crystal, space group, case, method, remark, result
M'-lutetium orthotantalate, -, under biaxial strain of +0.75% in the (010) plane, GGA-PBEsol, -, me* 1.88 m0
Nb4TaC5, I4/m, on the lattice of Hf4TaC5, LDA, -, DOS within ~0.2 eV of EF 0.401 states/eV per atom
W4Mo3, I4/mmm, -, EAM (force field), -, bulk elastic modulus 290 GPa
Mo2W2PdPt7, Pmm2, -, EAM (force field), -, atomic volume 15.8 A^3/atom
VSnTeS2Se, Cm, -, r²SCAN+rVV10, -, atomic volume 23.8 A^3/atom
Ni5TlP, P4/mmm, -, HSE06, -, atomic volume 12.4 A^3/atom
Y3Au2Cu3, P-62m, -, GGA-PBEsol, -, heat of formation -0.44 eV atom⁻¹
Pb2HgO2Cl2, C2/m, -, TASK, -, calculated energy band gap 3.36 eV
Pt2Cu3Au3, P2/m, "ordered, space group P2/m, 53% unlike pairs", r²SCAN, doubtful: two programs disagree under PBEsol, index of refraction at 193 nm 1.506
ordered Cd0.5Zn0.5Te, P-4m2, uniaxial [110] strain of +2%, GGA-PBEsol, -, "harmonic mean of the directional hole effective masses 0.155 m0; median energy of optical excitations 4.083 eV; strain-induced change in total energy 1.167 meV atom⁻¹; uniaxial stress (+ tensile, − compressive) 0.662 GPa"
TiWNi2Si4, P2/m, -, GGA-PBEsol, -, atomic volume 13.0 A^3/atom
NiRhAl2, Fm-3m, -, GAM, -, lowest ω_opt(Γ) (< 0 if imaginary) 181.7 cm⁻¹
Ba2BiTaO6, Pmm2, -1% uniaxial strain along [010], rSCAN, doubtful, harmonic mean of the directional hole effective masses 1.119 m0
Ca3Ga3Si2SbO14, P321, -1.5% biaxial strain in the (0001) plane, DD-RSH-CAM, -, calculated energy band gap 7.48 eV
Sb2Se2Te, R-3m, +2% uniaxial strain along [11-20], r²SCAN+D3(BJ), -, calculated energy band gap 0.44 eV
MnFe8Pt2Pd, Amm2, +4.5% [001]/[010] shear strain, GGA-PBEsol, not the ground state, total magnetic moment per atom 2.09 Bohr magnetons per atom